First-principles data

adsorbate-free β-Si3N4(0001), surface N atom (bonded to 2 Si, and to Si of the adsorbate; 0.3 Å below the adsorbate-free surface's top heavy atom) beside reacted Si2Cl6 (split into Cl4Si2 (on N and Si) and 2 × Cl (on Si)), 0.67 nm⁻² coverage
functional: r²SCAN ΔSCF on r²SCAN+rVV10 geometries
remark: its lab check passed, but had no case like this; the surface is metastable, as it has a lower form; other products may be lower
N 1s binding energy (referenced to the vacuum level of the adsorbate-free surface, calibrated to one measured line): 403.07 eV
ΔE_B(N 1s) relative to the substrate line: 0.43 eV
initial-state N 1s chemical shift referenced to the substrate signal: 0.56 eV
N 1s final-state shift vs. the substrate line: -0.13 eV

HfO2(-111) (monoclinic, hydroxylated, 2.3 terminal OH + 2.3 bridging OH + 2.3 H2O per nm²), N atom (bonded to 2 C and Hf; one of 3 alike) of intact adsorbed Hf(NEtMe)4, 0.76 nm⁻² coverage
functional: HSE06 ΔSCF on r²SCAN+rVV10 geometries
remark: its lab check passed, but had no case like this; at best metastable, as a reacted form is lower; a bond of the surface opens
N 1s binding energy (referenced to the vacuum level of the adsorbate-free surface, calibrated to one measured line): 402.18 eV